| crystal | space group | system | theory | remark | result |
|---|---|---|---|---|---|
| HfZrPd4In2 | P-6m2 | - | r2SCAN+D3(BJ)+SOC | - | DOS within ~0.2 eV of EF 0.560 states/eV per atom |
| PtPd5GeSi2(010) surface | Amm2 | 5.6 Å film | LDA | - | DOS within ~0.2 eV of EF 0.262 states/eV per atom |
| Ag3Cu(11-20) surface | P-6m2 | 5.6 Å film | LDA | - | DOS within ~0.2 eV of EF 0.385 states/eV per atom |
| ZrAg2In(110) surface | Fm-3m | 4.7 Å film | HSE06 | - | DOS within ~0.2 eV of EF 0.597 states/eV per atom |
| Y2IrNi | P21/m | - | HSE06 | - | DOS within ~0.2 eV of EF 0.433 states/eV per atom |
| NiHfAs2 | P4/nmm | - | r2SCAN | - | DOS within ~0.2 eV of EF 0.466 states/eV per atom |
| RhTeS2 | R-3m | (11-20) surface, 7.1 Å film | HSE06 | - | DOS within ~0.2 eV of EF 0.214 states/eV per atom |
| Au6In2Sn(100) surface | C2/m | 6.5 Å film | PBEsol | - | DOS within ~0.2 eV of EF 0.407 states/eV per atom |
| CoNiCu2(11-20) surface | P-6m2 | 3.7 Å film | PBEsol | - | DOS within ~0.2 eV of EF 0.965 states/eV per atom; spin polarisation of the electronic states near the Fermi level -58.08 %; highest spin moment of any atom 1.933 μ_B |
| Sc3PtZn3Si2 | P-62m | (10-10) surface, 16.9 Å film | HSE06 | - | DOS within ~0.2 eV of EF 0.263 states/eV per atom |
| MnCo4(110) surface | I4/m | 11.6 Å film | PBEsol | doubtful | DOS within ~0.2 eV of EF 1.445 states/eV per atom; spin polarisation of the electronic states near the Fermi level -25.80 %; highest spin moment of any atom 2.289 μ_B |
| YbRu2Si2 | - | (100) slab, about 8 Å thick | HSEsol | - | DOS within ~0.2 eV of EF 0.349 states/eV per atom |